Simulation summary

formula, system, functional, remark, result
breaking of the Y-O bond by H3PO4(aq) in yttrium silicate modeled as the cluster Y(OH)2(H2O)-OSi(OH)3, "3 further explicit waters, etchant at 1 mol/L, a path on which the metal first binds the new group", ωB97M-V/SMD//B3LYP-D4, "this method missed its lab check; rough, as its top isn't a saddle; the metal has fewer neighbors than in many solids, so may react far more easily than its film; the metal may hold too few waters; ωB97M-V's barriers on metals are below measured ones; forms with a further bridge, which can be much lower, were left out", Gibbs free energy of activation ΔG‡ at 25 °C for the greatest climb from the reactants or any previously reached minimum (whether or not on the path) 53.9 kJ mol⁻¹; log10 of the pseudo-first-order Eyring rate constant per bond in s⁻¹ at 25 °C and 1 mol/L etchant 3.4
aqueous oxidation of the Si-Si bond of Si(SiH3)(OH)2-SiH3 (a cluster model of silicon) by peracetic acid with HF, "3 further explicit waters, etchant at 1 mol/L, its parts already together, an alternative to the lowest path found, multistep oxidation", LC-ωPBE-D3(BJ)/SMD//B3LYP-D4, this method missed its lab check, activation free energy at 25 °C (largest rise from the reactants or any earlier minimum) 96.6 kJ mol⁻¹
H3PO4-assisted hydrolysis of the Si–O bond in the SiO2 cluster model Si(OSiH3)2(OCH3)-OSiH3 in aqueous solution, "3 further explicit waters, etchant at 1 mol/L, an alternative to the lowest path found, associative path", LC-ωPBE-D3(BJ)/SMD//B3LYP-D4, this method missed its lab check, activation free energy at 25 °C (largest rise from the reactants or any earlier minimum) 115.8 kJ mol⁻¹
Si–N bond-breaking reaction between H3PO4 and Si(NHSiH3)2(OH)-NHSiH3 (silicon nitride in the cluster approximation) under aqueous conditions, "3 further explicit waters, etchant at 1 mol/L, an alternative to the lowest path found, associative path", r²SCAN-D4/SMD//B3LYP-D4, this method missed its lab check; ωB97M-V's Si-N barriers are far below those from measured etch rates, activation free energy at 25 °C (largest rise from the reactants or any earlier minimum) 46.7 kJ mol⁻¹
aqueous cleavage of the Ge-O bond of Ge(GeH3)3-OH (a cluster model of germanium) by HF with H3O⁺, "3 further explicit waters, etchant at 1 mol/L, its parts already together, associative path", r²SCAN-D4/SMD//B3LYP-D4, this method missed its lab check, activation free energy at 25 °C (largest rise from the reactants or any earlier minimum) 19.7 kJ mol⁻¹; log10(k_Eyring/s⁻¹) per bond at 25 °C with 1 mol/L pre-associated etchant 9.3
Ge–Ge bond oxidation in GeH2F-GeH3 (a germanium cluster model) by H2O2 in aqueous solution, "3 further explicit waters, etchant at 1 mol/L, multistep oxidation", ωB97M-V/C-PCM//B3LYP-D4, this method missed its lab check; ωB97M-V's barriers for Ge and SiGe are far above those from measured etch rates, activation free energy at 25 °C (largest rise from the reactants or any earlier minimum) 130.3 kJ mol⁻¹; log10 of the pseudo-first-order Eyring rate constant per bond in s⁻¹ at 25 °C and 1 mol/L etchant -10.0
aqueous Si–N hydrolysis of the SiH(OH)2-NHSiH3 cluster model of SiN_x with water as the attacking species, "3 further explicit waters, in pure water, an alternative to the lowest path found, associative path", ωB97M-V/C-PCM//B3LYP-D4, this method missed its lab check; ωB97M-V's Si-N barriers are far below those from measured etch rates, activation free energy at 25 °C (largest rise from the reactants or any earlier minimum) 86.2 kJ mol⁻¹
"aqueous-phase reaction SiH2(OH)-Si(GeH3)3 + H2O (Si–Si cleavage, SiGe cluster model)", "3 further explicit waters, in pure water, an alternative to the lowest path found, associative path", ωB97M-V/C-PCM//B3LYP-D4, this method missed its lab check, activation free energy at 25 °C (largest rise from the reactants or any earlier minimum) 104.9 kJ mol⁻¹